With r²SCAN on HSE06 geometries, we obtain for the (Y_{Hf}–Li_{i}) defect complex in m-HfO2 (charge -1, spin 1/2, about C1 symmetry, nucleus: Hf with 7 O at 2.05 to 2.23 Å, 3.31 Å from the atom with the most spin) (remark: this charge is never the stable one) a net spin within the atom's Voronoi cell of 0.033 electrons.